{"formula": "C₂H₄(ads) → CH₂CH(ads) + H(ads) on Mo(110) at an O precoverage of 8.0 nm⁻²", "case": "1.12 nm² surface supercell", "xc": "harmonic transition-state theory on optB88-vdW//rev-vdW-DF2", "remark": "the same calculation in rev-vdW-DF2 missed its lab check on clean surfaces' barriers; the layer rearranges into a higher form than its reference, and a lower one may exist; any barrier to entering the layer is left out", "log10 of the reactive sticking coefficient at 300 °C, neglecting site blocking by the layer": -0.3}
{"formula": "the reaction C2H2* → 2 CH* on Rh(111) precovered with 11.9 O per nm²", "case": "1.01 nm² cell", "xc": "harmonic transition-state theory on optB88-vdW//rev-vdW-DF2", "remark": "the same calculation in rev-vdW-DF2 missed its lab check on clean surfaces' barriers; the layer rearranges into a higher form than its reference, and a lower one may exist; any barrier to entering the layer is left out", "log10 of the reactive sticking coefficient at 300 °C, neglecting site blocking by the layer": -5.4}
{"formula": "splitting of adsorbed SiF₄ into adsorbed SiF₃ and one F adatom on the Si-terminated (112) face of tetragonal MoSi₂ precovered with fluorine at an areal density of 14.5 atoms/nm²", "case": "1.24 nm² surface supercell", "xc": "harmonic transition-state theory on optB88-vdW//rev-vdW-DF2", "remark": "the same calculation in rev-vdW-DF2 missed its lab check on clean surfaces' barriers; the layer has a lower arrangement that the search missed; the surface itself rearranges; counts from the reactant's rearranged layer; the top may be too high, as its layer is in a higher form than the reactant's; may include a further rebuilding of the surface; only an estimate, as no saddle converged", "log10 of the reactive sticking coefficient at 300 °C, neglecting site blocking by the layer": -29.8}
{"formula": "reaction Ru(cymene)(chd)* → Ru(cyclo[CH2CHCHCHCHCH])(cymene)* + H* on Ru(0001) precovered with 3.8 NH per nm²", "case": "1.59 nm² cell, chd: 1,3-cyclohexadiene, cymene: p-cymene", "xc": "harmonic transition-state theory on optB88-vdW//rev-vdW-DF2", "remark": "the same calculation in rev-vdW-DF2 missed its lab check on clean surfaces' barriers; any barrier to entering the layer is left out; may be too fast, as any rise to the separated fragments isn't counted", "log10 of the reactive sticking coefficient at 300 °C, neglecting site blocking by the layer": -2.5}
{"formula": "reaction AlH(CH3)2* → Al(CH3)2* + H* on Al-terminated θ-CuAl2(001) precovered with 6.8 CH3 per nm²", "case": "1.46 nm² surface supercell", "xc": "harmonic transition-state theory on optB88-vdW//rev-vdW-DF2", "remark": "the same calculation in rev-vdW-DF2 missed its lab check on clean surfaces' barriers; the barrier may be too high, as the path starts above the reactants' lowest state; the surface itself rearranges; the layer rearranges into a higher form than its reference, and a lower one may exist", "log10 of the reactive sticking coefficient at 300 °C, neglecting site blocking by the layer": -4.6}
{"formula": "NH₃* → NH₂* + H* on EtCp-precovered Ir(111) (1.9 EtCp/nm²)", "case": "1.61 nm² surface supercell", "xc": "harmonic transition-state theory on r²SCAN+rVV10//rev-vdW-DF2", "remark": "the same calculation in rev-vdW-DF2 missed its lab check on clean surfaces' barriers; any barrier to entering the layer is left out", "log10 of the reactive sticking coefficient at 300 °C, neglecting site blocking by the layer": -3.7}
{"formula": "reaction HCl* → Cl* + H* on Al/Ni-terminated NiAl(110) precovered with 8.5 O per nm²", "case": "0.94 nm² surface supercell", "xc": "harmonic transition-state theory on RPBE//rev-vdW-DF2", "remark": "the barrier may be too high, as the path starts above the reactants' lowest state; the surface itself rearranges; the layer rearranges into a higher form than its reference, and a lower one may exist", "log10 of the reactive sticking coefficient at 300 °C, neglecting site blocking by the layer": -9.9}
{"formula": "reaction Si2H6* → 2 SiH3* on Si-terminated C54-TiSi2(111) precovered with 4.4 CH3CH(CH3)O per nm²", "case": "1.36 nm² surface supercell", "xc": "harmonic transition-state theory on RPBE//rev-vdW-DF2", "remark": "the layer has a lower arrangement that the search missed; the surface itself rearranges; counts from the reactant's rearranged layer; the top may be too high, as its layer is in a higher form than the reactant's; the search may have missed a lower arrangement of the layer; only an estimate, as no saddle converged", "log10 of the reactive sticking coefficient at 300 °C, neglecting site blocking by the layer": -26.0}